{"formula": "(11-20) trigonal ordered Ge₀.₂₅Si₀.₇₅ surface", "sg": "No. 156", "case": "3.9 Å thick hydrogen-passivated film", "xc": "DFT-PBE", "CBM depth below vacuum [eV]": 2.72}
{"formula": "(11-20) trigonal SnGe₂SeTe₂ surface", "sg": "No. 156", "case": "film thickness 4.2 Å", "xc": "DFT-PBE", "CBM depth below vacuum [eV]": 3.94}
{"formula": "tetragonal germanium(IV) sulfide", "sg": "No. 137", "case": "atomically thin sheet, 3L", "xc": "DFT (LDA)", "CBM depth below vacuum [eV]": 4.81}
{"formula": "(110) cubic aluminum nitride surface", "sg": "No. 216", "case": "film thickness 6.2 Å", "xc": "DFT-PBEsol", "CBM depth below vacuum [eV]": 3.22, "experimental value": "AlN (wurtzite, P63mc): electron affinity = 1.9 eV (298 K)"}
{"formula": "rhombohedral cadmium(II) chloride", "sg": "No. 166", "case": "atomically thin sheet, 3L", "xc": "DFT (LDA)", "CBM depth below vacuum [eV]": 4.78}
{"formula": "monoclinic ordered WS₀.₅Se₁.₅", "sg": "No. 12", "case": "atomically thin sheet, number of layers: 1", "xc": "DFT (LDA)", "remark": "doubtful", "CBM depth below vacuum [eV]": 3.95}
{"formula": "(001) clinopyroxene magnesium metagermanate surface", "case": "film thickness 5.1 Å", "xc": "vdW-DF", "CBM depth below vacuum [eV]": 3.70}
{"formula": "(001) rocksalt scandium mononitride surface", "case": "film thickness 11.3 Å", "xc": "PW91", "CBM depth below vacuum [eV]": 3.27}
{"formula": "(11-20) rhombohedral ordered Ga₀.₄Al₀.₆Sb surface", "sg": "No. 160", "case": "film thickness 6.6 Å", "xc": "DFT-PBE", "CBM depth below vacuum [eV]": 4.70}
{"formula": "monoclinic AlNbAs₂Br₂", "sg": "No. 6", "case": "atomically thin sheet, number of layers: 1", "xc": "WC", "remark": "doubtful", "CBM depth below vacuum [eV]": 4.93}
{"formula": "ordered Sc₀.₅In₀.₅N", "case": "film with its surfaces parallel to the (11-20) planes, ~7 Å thick", "xc": "RPBE", "CBM depth below vacuum [eV]": 3.07}
{"formula": "rutile GeO2", "sg": "P42/mnm", "case": "(100) surface, 8.9 Å film", "xc": "revPBE+D3(BJ)", "CBM depth below vacuum [eV]": 6.07}